First-principles data

HSE06 hybrid DFT gives F on As's site in Al4Sb3As (P-43m) (an ordered alloy) a closest fluorine–aluminum distance, charge state +2 of 1.89 Å, a distance of the F atom from the lattice site, charge +2 of 1.11 Å, a closest fluorine–aluminum distance, charge state 0 of 1.89 Å, a distance of the F atom from the lattice site, charge 0 of 1.38 Å, a closest fluorine–aluminum distance, charge state -2 of 1.80 Å and a distance of the F atom from the lattice site, charge -2 of 1.34 Å.